crystal; system; theory; remark; result
OH-terminated m-HfO2(-111) (terminal OH: 2.3 nm⁻², bridging OH: 2.3 nm⁻²); S atom (bonded to 3 O and C) of intact adsorbed MeSO3H, coverage 0.76 per nm²; r2SCAN ΔSCF on r2SCAN+rVV10 geometries; "its lab check passed, but had no case like this; at best metastable, as a reacted form is lower"; S 2p3/2 binding energy (referenced to the vacuum level of the adsorbate-free surface, calibrated to one measured line) 175.13 eV
clean (100) surface of silicon with p(2×2) ordering of buckled dimers; S atom (bonded to 4 F, and to 2 Si of the surface) of intact adsorbed SF4, coverage 0.85 per nm²; PBEsol ΔSCF on r2SCAN+rVV10 geometries; "its lab check passed, but had no case like this; at best metastable, as a reacted form is lower; less sure, as electrons probably drifted into a level that the hole pulls down"; S 2p3/2 binding energy (referenced to the vacuum level of the adsorbate-free surface, calibrated to one measured line) 171.90 eV
bare amorphous Al2O3; "S atom (in SH; bonded to H, and to Al of the surface) of reacted H2S (split into SH (on Al) and H (on O)), coverage 0.90 per nm²"; HSE06 ΔSCF on r2SCAN+rVV10 geometries; "its lab check passed, but had no case like this; one small patch, and a learned potential made the glass; other products may be lower"; S 2p3/2 binding energy (referenced to the vacuum level of the adsorbate-free surface, calibrated to one measured line) 167.67 eV
pristine ruthenium (0001) substrate; S atom (bonded to H and C, and to 2 Ru of the surface) of intact adsorbed MeSH, coverage 0.99 per nm²; r2SCAN ΔSCF on r2SCAN+rVV10 geometries; "its lab check passed, but had no case like this; at best metastable, as a reacted form is lower"; S 2p3/2 binding energy (referenced to the Fermi level, calibrated to one measured line) 164.16 eV
pristine molybdenum (110) substrate; S atom (bonded to H and C, and to 2 Mo of the surface) of intact adsorbed HexSH, coverage 0.89 per nm²; PBEsol ΔSCF on r2SCAN+rVV10 geometries; "its lab check passed, but had no case like this; at best metastable, as a reacted form is lower"; S 2p3/2 binding energy (referenced to the Fermi level, calibrated to one measured line) 164.03 eV
pristine copper (111) substrate; "S atom (in O2S; bonded to 2 O) of reacted SO2Cl2 (split into O2S (on Cu) and 2 × Cl (on Cu)), coverage 1.14 per nm²"; r2SCAN ΔSCF on r2SCAN+rVV10 geometries; "its lab check passed, but had no case like this; other products may be lower"; S 2p3/2 binding energy (referenced to the Fermi level, calibrated to one measured line) 163.70 eV